DFT results

[DFT-r2SCAN] Co5Si (space group Cmmm, orthorhombic): perceptual lightness L* = 77, CIELAB a* = 3, b* coordinate in CIELAB colour space = 2, CIELAB chroma = 4